Relaxed structures from a DFT study of Ce on B's site in Al7BN8 (Cm)

They can include metastable forms and reference structures, such as a clean host or a free molecule. Learned potentials proposed many of the starting structures, and made any amorphous part.

A periodic cell (Al42B5CeN48, charge -3, net moment 2 μB), relaxed in DD-RSH-CAM with forces of up to 0.12 eV/Å left:
96
Lattice="9.7657 0 0.0055 4.8829 -9.1373 0.0027 -0.0177 0 -10.5579" pbc="T T T"
Al 4.891 -9.135 -10.551
N 7.962 -9.129 -10.469
N 8.001 -3.061 -10.528
Al 9.867 -3.051 -10.543
Al 4.97 -0.016 -10.526
Al 12.266 -7.594 -9.761
N 10.421 -7.594 -9.737
Al 7.374 -7.51 -9.744
Al 2.486 -4.628 -9.704
Al 2.485 -1.598 -9.697
N 5.526 -1.561 -9.696
Al 7.367 -1.567 -9.66
N 5.484 -7.611 -9.637
N 5.49 -4.551 -9.623
N 10.362 -4.594 -9.641
Al 7.372 -4.533 -9.628
N 10.358 -1.515 -9.62
N 8.139 -7.114 -8.126
N 3.245 -1.963 -8.061
Al 9.954 -7.522 -7.953
Al 4.791 -7.562 -7.888
N 12.674 -7.486 -7.897
N 3.022 -4.808 -7.87
Al 4.924 -4.595 -7.853
Al 9.815 -4.551 -7.864
Al 5.056 -1.604 -7.912
Al 9.687 -1.567 -7.869
N 7.91 -4.307 -7.776
N 7.796 -1.668 -7.792
Ce 7.563 -9.099 -7.055
B 12.214 -6.093 -7.079
N 5.134 -9.133 -7.031
N 10.326 -9.126 -6.965
N 5.538 -6.113 -6.993
N 10.596 -6.043 -7.028
Al 7.376 -5.917 -6.997
Al 2.506 -3.235 -6.993
N 5.726 -3.09 -6.983
B 7.325 -3.032 -7.002
N 10.426 -3.03 -7.004
Al 12.274 -9.107 -6.945
N 12.741 -6.108 -5.622
N 7.9 -3.034 -5.39
N 8.012 -6.12 -5.263
Al 9.92 -6.096 -5.265
Al 9.798 -3.047 -5.267
Al 4.878 -9.135 -5.22
N 12.778 -9.096 -5.156
Al 4.832 -6.111 -5.239
N 3.115 -3.079 -5.239
Al 4.999 -3.058 -5.247
Al 9.881 -9.128 -5.107
N 3.189 -0.019 -4.74
N 5.508 -7.624 -4.357
N 5.524 -4.594 -4.377
Al 7.395 -4.593 -4.369
N 10.406 -4.549 -4.369
N 10.444 -7.57 -4.309
Al 2.568 -4.695 -4.296
N 5.541 -1.57 -4.308
Al 7.388 -1.505 -4.316
N 10.369 -1.539 -4.337
Al 7.385 -7.56 -4.207
Al 12.333 -7.48 -4.246
Al 2.501 -1.622 -4.203
Al 4.862 -7.573 -2.59
Al 9.884 -7.595 -2.551
Al 4.875 -4.622 -2.616
Al 9.887 -4.566 -2.59
N 7.956 -4.687 -2.548
Al 4.944 -1.579 -2.547
N 7.925 -1.468 -2.482
Al 9.827 -1.495 -2.549
N 12.756 -7.968 -2.386
N 7.951 -7.41 -2.413
N 2.991 -4.244 -2.446
N 3.032 -1.657 -2.395
Al 12.355 -6.088 -1.906
N 5.549 -9.103 -1.718
Al 7.387 -9.103 -1.689
N 5.748 -6.084 -1.73
B 7.38 -6.064 -1.712
N 10.479 -6.069 -1.731
N 5.542 -3.109 -1.718
Al 7.378 -3.098 -1.702
B 2.491 -3.013 -1.685
N 10.56 -3.016 -1.716
B 7.351 -0.077 -1.693
N 5.672 -0.05 -1.716
N 7.889 -6.01 -0.198
N 2.978 -3.076 -0.152
N 12.922 -6.09 -0.071
N 7.902 -0.058 -0.09
Al 5.014 -6.077 -0.011
Al 9.792 -6.081 -0.036
Al 4.876 -3.067 -0.008
